{"formula": "tetragonal In3CuAu12", "sg": "P4/mmm", "case": "neutral In antisite on the Au site (site 1 of 5), 32-atom cell, chemical potentials of the pure elements", "xc": "WC", "remark": "doubtful: it includes the strain energy of another functional's geometry", "formation energy [eV]": -0.35}
{"formula": "orthorhombic PdPt3W2(110) surface", "sg": "Pmm2", "case": "t_film = 9.0 Å", "xc": "DFT-LDA", "density of electronic states g(E) within roughly 0.2 eV on either side of the Fermi level [states/eV per atom]": 0.601}